Simulation summary

1L-InSe/1L-phosphorene | r2SCAN+rVV10 | interlayer adhesion energy: 15.12 meV Å⁻² | interface spacing: 3.474 Å | interface dipole Δ: -0.039 eV